Calculated properties

[RPBE] P substituting for Ni at the (110) twin boundary in MnP-type NiSi, 1.47 solute atoms per nm² (remark: not checked against measurements): most-stable-site segregation energy, bulk NiSi same-site reference, negative when bound = -0.50 eV